RuIrO4 in Pmn21, orthorhombic was studied in DFT-r2SCAN, where its formation energy equals -1.09 eV/atom. Within MACE-MPA-0 (machine-learned potential), Sn3Te4 in C2/m, monoclinic (remark: doubtful) is found to have a formation energy of -0.27 eV/atom. Ag3Cu2NiBi2 in R3m, rhombohedral was studied in SevenNet-l3i5 (machine-learned potential), where its formation energy equals 0.16 eV/atom. Within DFT-r2SCAN, ordered Hf0.5Zr0.5TiVRu in P-4m2, tetragonal is found to have a formation energy of -0.39 eV/atom. Within LAK, CuRhAl4 in Cmmm (remark: doubtful: it includes the strain energy of another functional's geometry) is found to have a formation energy of -0.46 eV/atom. CePt in R-3m was studied in DFT-PBEsol, where its formation energy equals -0.39 eV/atom. Experimentally, CePt (Cmcm) has a formation enthalpy of -207.6 kJ/mol (298 K, high temperature calorimetry). Within DFT-PBEsol, In4SnSb2Se in Aem2, orthorhombic is found to have a formation energy of -0.11 eV/atom. Within DFT-r2SCAN, PdPtOCl2 in C2/c, monoclinic is found to have a formation energy of -0.53 eV/atom. Within DFT-HSE06, GaAlSTeSe in P1, triclinic (P1 order with 36% unlike pairs) is found to have a formation energy of -0.75 eV/atom. Cd3Hg4Se2Te5 in R3m was studied in DFT-PBEsol, where its formation energy equals -0.28 eV/atom. Within DFT-r2SCAN, WAlO4 in Cmmm, orthorhombic is found to have a formation energy of -2.69 eV/atom. InCuPbS3 in Ama2, orthorhombic was studied in DFT-PBEsol, where its formation energy equals -0.45 eV/atom. Within LAK, CuPt2AgAl4 in Cmmm, orthorhombic (remark: doubtful: it includes the strain energy of another functional's geometry) is found to have a formation energy of -0.49 eV/atom. Ir2RhTe8 in P-1, triclinic was studied in DFT-r2SCAN, where its formation energy equals -0.34 eV/atom. Ga3Al2N2Sb3 in Cm, monoclinic was studied in DFT-HSE06 (remark: doubtful: it includes the strain energy of another functional's geometry), where its formation energy equals -0.15 eV/atom. HfTaAg in P4/nmm, tetragonal was studied in DFT-PBEsol, where its formation energy equals -0.07 eV/atom. Mg8Al in I4/mmm, tetragonal was studied in DFT (LDA), where its formation energy equals 0.01 eV/atom. Within DFT-r2SCAN, ZrHf4Co in P4/mmm is found to have a formation energy of -0.05 eV/atom. Within rSCAN, Ti3VAl2N2 in P-3m1, trigonal (P-3m1 order with 17% unlike pairs) (remark: doubtful: it includes the strain energy of another functional's geometry) is found to have a formation energy of -1.21 eV/atom. YTaN2O in P4mm, tetragonal was studied in DFT-r2SCAN, where its formation energy equals -2.08 eV/atom. HfNbC2 in P4/mmm, tetragonal was studied in DFT-PBEsol, where its formation energy equals -0.83 eV/atom. Ta2RhPt in Cmmm, orthorhombic was studied in MACE-MPA-0 (machine-learned potential), where its formation energy equals -0.58 eV/atom. Within RPA@r2SCAN, KHBr2 in R-3m, rhombohedral is found to have a formation energy of -1.14 eV/atom. Rb2NbVS4 in P-6m2, hexagonal was studied in TM, where its formation energy equals -1.16 eV/atom.